PBEsol ΔSCF on r2SCAN+rVV10 geometries run on adsorbate-free Cu(111), surface Cu atom (bonded to 9 Cu, and to Cl of the adsorbate; level with the adsorbate-free surface's top heavy atom; one of 8 alike) beside the adsorbed product of the step MoCl4* → MoCl3* + Cl* (earlier: MoCl5 dissociates at its bond to Cl), areal coverage of 1.14 per square nanometer (remark: its lab check passed, but had no case like this; the product may have lower forms) finished: BE(Cu 2p3/2) relative to the Fermi edge with single-line experimental calibration = 932.62 eV, ΔE_B(Cu 2p3/2) relative to the substrate line = -0.19 eV